First-principles data

## bare Si(100), with buckled dimers (p(2×2)), surface Si atom (bonded to 3 Si, and to O of the adsorbate; 0.4 Å below the adsorbate-free surface's top heavy atom) beside intact adsorbed W(CO)6, coverage 0.85 per nm²
r2SCAN+rVV10 results
remark: at best metastable, as a reacted form is lower
shortest bond length Si-Si: 2.35 Å
longest bond length Si-Si: 2.40 Å
bond length Si-O (to the adsorbate): 1.95 Å